First-principles data

the gas-phase ligand exchange SiH2I2 + Ga(CH3)3 → SiHI2CH3 + GaH(CH3)2 | ωB97X-D3(BJ) | new Si–C bond length in the first product: 1.85 angstrom | Mayer bond order between the newly bonded Si and C atoms in the first product: 1.16 | Hirshfeld charge of Si in the first product: 0.27 e | d(Ga–H) of the new bond in the second product: 1.58 angstrom | Mayer bond order of the new Ga-H bond in the second product: 0.94 | Hirshfeld charge on Ga in the second product: 0.47 e
second transition state in the aqueous oxidation of the Si-C bond of Si(OH)2F-CH2SiH3 (a cluster model of SiC or SiCO) by peracetic acid, 3 further explicit waters, etchant at 1 mol/L, multistep oxidation; at this point: C-O forms, Si-C breaks, O-O breaks and H transfer | B3LYP-D4/C-PCM | interatomic distance r(Si-C) for the bond to the departing group: 2.008 angstrom | magnitude of the imaginary vibrational frequency: 536 cm-1
the second transition state in the aqueous cleavage of the Si-C bond of Si(OH)3-CH2F (a cluster model of a low-k film, as made or after a plasma) by OH⁻, 3 further explicit waters, etchant at 1 mol/L, associative path; at this point: Si-C breaks and H transfer | B3LYP-D4/C-PCM | interatomic distance r(Si-C) for the bond to the departing group: 2.791 angstrom | magnitude of the imaginary vibrational frequency: 280 cm-1